[HSE06] rutile germanium(IV) oxide, Ca_Ge center: minimum Ca–O interatomic distance in charge state 0 = 2.10 angstrom, Ca dopant offset from the lattice site at q = 0 = 0.00 angstrom, minimum Ca–O interatomic distance in charge state -1 = 2.10 angstrom, Ca dopant offset from the lattice site at q = -1 = 0.08 angstrom, minimum Ca–O interatomic distance in charge state -2 = 2.11 angstrom, Ca dopant offset from the lattice site at q = -2 = 0.00 angstrom
[r²SCAN+rVV10] short-circuited V(110)/Hf0.5Zr0.5O2(001)/V(110) capacitor with a polar Pca2_1 film, 8 cation planes thick, ordered alloy, bcc V strained to fit the film, abrupt single-domain model, polarization counted from cubic fluorite (remark: not checked against measurements): out-of-plane electric field E_z inside the film (negative if antiparallel to P) = -2.7 MV/cm
[r²SCAN+rVV10 on rescaled rev-vdW-DF2 geometries] inward migration of atomic nitrogen at the (111) surface of molybdenum, the most weakly bound atom of an adsorbed layer of 9.7 N atoms/nm² (5 per cell), with the others left on the surface, from its most stable site on the surface to that up to 2.15 Å deep (remark: not checked against measurements; the layer reconstructs the surface, and other reconstructions may be lower; a whole plane shifted sideways, so it may depend on the slab's size; the saddle leads to a state with another adatom moved): energy barrier for the entire pathway, neglecting zero-point vibrational energy = 2.20 eV
[r2SCAN] a-InZnO (In:Zn = 1:2), Zn atom (bonded to 4 O; 3.06 Å from the defect) at interstitial H (charge -1; as a hydroxyl; nearest metals Zn at 2.7 Å, In at 2.7 Å, Zn at 2.8 Å, Zn at 3.1 Å and Zn at 3.1 Å) (remark: not checked against measurements; a learned potential made the glass; it may ionize in a larger cell; metals trap two of the electrons, and in HSE06 such forms are almost never as stable as charge +1; includes a lasting rearrangement of the glass; without the cell's charged background, about 0.2 eV higher per unit of positive charge; with the core hole its sign may differ): Zn 1s binding energy shift in the initial-state approximation, relative to the Zn mean in the pristine film = 0.26 eV, defect-induced initial-state shift in the Zn 1s binding energy of the same atom = 0.06 eV
[LC-ωPBE-D3(BJ)/SMD//B3LYP-D4] the aqueous cleavage of the Si-N bond of Si(NHSiH3)(NH2)2-NH2 (a cluster model of silicon nitride) by OH⁻ with N(CH3)4⁺, 3 further explicit waters, etchant at 1 mol/L, its parts already together, associative path (remark: this method missed its lab check; in ωB97M-V/SMD it lies below a neighboring minimum, so is no barrier from that side): ΔG of TS2 vs. separated reactants (H transfer, 25 °C) = 31.8 kJ mol⁻¹, Gibbs free energy of TS3 (Si-N bond cleavage) relative to the separated reactants at 25 °C = 23.7 kJ mol⁻¹
[r²SCAN on r²SCAN+rVV10 geometries] Cu(111) (clean surface), surface Cu atom (bonded to 9 Cu, and to C of the adsorbate; 0.1 Å above the adsorbate-free surface's top heavy atom; one of 6 alike) beside the adsorbed product of the step AlMe2* → AlMe* + Me* (earlier: AlMe3 monomer dissociates at its bond to Me), coverage 1.14 per nm² (remark: the product may have lower forms): Bader effective charge of copper in the ground state = 0.13 e, Bader charge of Cu with the core hole (hole charge included) = 0.63 e, range of initial-state Cu 2p3/2 core-level shifts among like atoms (max − min) = 0.12 eV
[r²SCAN+rVV10 on rescaled r²SCAN geometries] Ti3SiC2 (space group P63/mmc), H trapped at a vacancy of Si (remark: not checked against measurements): log₁₀(N_vac/N_host) for a trapped H fraction of 0.5 at T = 100 °C = -16.7, log₁₀(N_vac/N_host) for a trapped H fraction of 0.5 at T = 400 °C = -9.3, log₁₀(N_vac/N_host) for a trapped H fraction of 0.5 at T = 800 °C = -5.9
[ωB97M-V/SMD//B3LYP-D4] aqueous cleavage of the Ti-N bond of Ti(OH)3-NHTi(OH)3 (a cluster model of the oxidised surface of a nitride of Ti) by water (helped by NH3), 3 further explicit waters, etchant at 1 mol/L, hydrolysis (remark: this method missed its lab check; the metal has fewer neighbors than in many solids, so may react far more easily than its film; the metal may hold too few waters; ωB97M-V's barriers on metals are below measured ones; forms with a further bridge, which can be much lower, were left out): gas-phase electronic component of the free-energy barrier at 25 °C = 22.0 kJ mol⁻¹, continuum solvation correction ΔΔG_solv to the free-energy barrier at 25 °C = 11.9 kJ mol⁻¹, vibrational zero-point term in the activation Gibbs energy at T = 25 °C = -14.5 kJ mol⁻¹, thermal enthalpy term ΔH‡_therm of the Gibbs energy of activation at 25 °C = 2.5 kJ mol⁻¹, entropic contribution (−TΔS‡) to the Gibbs free energy of activation at 25 °C = -5.7 kJ mol⁻¹